First-principles data

At the MACE-MPA-0 (machine-learned potential) level, the Al_Sn defect (next to 4 Sn) in Sn₅Ge₃Si₂ (No. 8) (1 out of 15) shows a substitutional energy of 0.05 eV.
According to WC, Zn substituting for Ga (site 1 of 3) in Ga3Al2As5 (Cm) (1 in 9) (remark: doubtful: it includes the strain energy of another functional's geometry) has a substitutional energy of 0.66 eV.
According to DFT-PBE, the Mg_Cu defect in AgCuS (No. 62) (1 out of 8) has a substitutional energy of -0.84 eV.
According to DFT-PBE, Si substituting for Al (site 3 of 5) in InAl5N6 (P3m1) (1 in 20) (remark: doubtful: it includes the strain energy of another functional's geometry) has a substitutional energy of 1.89 eV.